{"formula": "CuOHF", "sg": "P2_1/c, No. 14", "xc": "r2SCAN+U+rVV10", "2p-projected electron count per F site in the occupied bands": 5.7, "occupied F 2p band center relative to the valence band maximum [eV]": -3.26}
{"formula": "Cs2K2CdAs2", "sg": "R-3m", "xc": "DFT-HSE06", "calculated bandgap [eV]": 1.20}
{"formula": "GaAg5Pd6", "sg": "Immm, No. 71", "xc": "DFT-r2SCAN", "interband ε2 averaged over 800–2500 nm": 27}
{"formula": "Ta2Tl2O7", "sg": "Fd-3m, No. 227", "xc": "DFT-r2SCAN", "interband contribution to ε2 at 3 eV": 3.9, "interband contribution to ε2 at 5 eV": 8.5}
{"formula": "NdTeCl", "sg": "P4/nmm, No. 129", "xc": "DFT-HSE06", "remark": "4f levels left out", "calculated bandgap [eV]": 1.00}
{"formula": "HoSm2Cs3Te6", "sg": "C2/m, No. 12", "xc": "r2SCAN+rVV10", "me* along b [m_0]": 0.41, "effective mass of electrons along the crystallographic a axis [m_0]": 0.41, "electron effective mass perpendicular to the ab plane [m_0]": 0.61}
{"formula": "Ca7Si3N2", "sg": "P2/m, No. 10", "xc": "DFT-r2SCAN", "plasma frequency ωp [eV]": 2.06, "r.m.s. Fermi speed [×10⁵ m/s]": 4.45, "resistivity–mean free path product (ρλ) [×10⁻¹⁶ Ω m²]": 58.6, "smallest intraband plasma frequency [eV]": 0.72, "maximum Drude plasma frequency [eV]": 2.84, "product of bulk resistivity and mean free path (ρ0λ) along the optimal axis [×10⁻¹⁶ Ω m²]": 34.7}
{"formula": "LaCaTe2", "sg": "P6_3/mmc, No. 194", "xc": "r2SCAN+rVV10", "interband absorption edge [eV]": 0.59, "absorptance averaged over the solar spectrum in the opaque limit [%]": 70, "luminous transmittance of a 10 nm thick film [%]": 69, "hyperbolic bandwidth [eV]": 0.00, "interband ε2 averaged over 800–2500 nm": 8.4}
{"formula": "In4MgSc5", "sg": "Pmmm, No. 47", "xc": "DFT-r2SCAN", "elastic stiffness constant C44 [GPa]": 60.7, "elastic stiffness constant C55 [GPa]": 46.3, "elastic stiffness constant C66 [GPa]": 60.2}
{"formula": "CuZn4Te4O12Cl2", "sg": "P-1, No. 2", "xc": "DFT-r2SCAN", "mh at 19° to [100] [m_0]": 6.7, "effective mass of holes at an angle of 18° to [111] [m_0]": 14}
{"formula": "C13H12O2", "sg": "P-1", "xc": "r2SCAN+rVV10", "B/G": 2.10, "longitudinal acoustic velocity [km/s]": 3.93, "vt [km/s]": 2.12, "average sound velocity [km/s]": 2.37, "characteristic Debye temperature Θ [K]": 340, "minimum lattice thermal conductivity [W/(m K)]": 1.1}
{"formula": "Rh3Ca2O8", "sg": "C2/m, No. 12", "xc": "DFT-r2SCAN", "volume per atom [Å³ per atom]": 12.7}
{"formula": "MgGe2Te3", "sg": "Immm, No. 71", "xc": "r2SCAN+rVV10", "CBM effective mass [m_0]": 0.21}
{"formula": "Au2Os2Th5", "sg": "Cmce, No. 64", "xc": "DFT-r2SCAN", "closest Th–Os contact distance [Å]": 2.92, "closest Th–Au contact distance [Å]": 3.13}
{"formula": "eta-Fe2W4C", "xc": "DFT-r2SCAN", "magnitude of the Fe spin magnetic moment with spin-orbit coupling [μB]": 2.28, "total spin magnetic moment with spin-orbit coupling [μB per formula unit]": 4.21}
{"formula": "CuPdMgSr", "sg": "R3m, No. 160", "xc": "DFT-r2SCAN", "electric field gradient (EFG) Vzz at copper nuclei [×10²¹ V/m²]": 4.31, "asymmetry parameter η of the Cu EFG tensor": 0.00, "magnitude of CQ(Cu) [MHz]": 22.9, "highest nuclear quadrupole resonance frequency of copper [MHz]": 11.5}
{"formula": "UO2Br2", "sg": "Pnma, No. 62", "xc": "r2SCAN shifted to the HSE06 gap+SOC", "na(589 nm)": 2.20, "refractive index for 589 nm light polarised parallel to the b-axis": 3.00, "refractive index at 589 nm for light polarized along c": 2.19}
{"formula": "Mg2Cu3Zn", "sg": "P63/mmc", "xc": "DFT-r2SCAN", "smallest copper–copper separation d_min [Å]": 2.44, "closest Cu–Zn contact distance [Å]": 2.48, "closest Mg–Cu contact distance [Å]": 2.86}
{"formula": "AlIr5Ta4", "sg": "Pmmm, No. 47", "xc": "DFT-r2SCAN", "plasma frequency ωp [eV]": 5.84, "r.m.s. Fermi speed [×10⁵ m/s]": 5.61, "resistivity–mean free path product (ρλ) [×10⁻¹⁶ Ω m²]": 8.92, "smallest intraband plasma frequency [eV]": 3.25, "maximum Drude plasma frequency [eV]": 7.18, "product of bulk resistivity and mean free path (ρ0λ) along the optimal axis [×10⁻¹⁶ Ω m²]": 5.82}
{"formula": "shandite Tl2Rh3S2", "xc": "DFT-r2SCAN", "intensity reflection coefficient at 450 nm [%]": 35, "intensity reflection coefficient at 550 nm [%]": 48, "intensity reflection coefficient at 633 nm [%]": 53, "intensity reflection coefficient at 650 nm [%]": 55}
{"formula": "SnIn4MnSe8", "sg": "R3m, No. 160", "xc": "DFT-HSE06", "calculated bandgap [eV]": 0.00}
{"formula": "FeNiKF6", "sg": "P312, No. 149", "xc": "r2SCAN+U", "m(Ni) [μB]": -1.75, "m(Fe) [μB]": 4.09, "m(F) [μB]": 0.06}
{"formula": "K2La2PaS6", "sg": "C2/m", "xc": "r2SCAN+rVV10", "closest Pa–S contact distance [Å]": 2.73, "closest La–S contact distance [Å]": 2.88, "closest K–S contact distance [Å]": 3.22}
{"formula": "ZrMnAu4", "sg": "P4/mmm", "xc": "DFT-r2SCAN", "smallest gold–gold separation d_min [Å]": 2.78, "closest Mn–Au contact distance [Å]": 2.84, "closest Zr–Au contact distance [Å]": 2.90}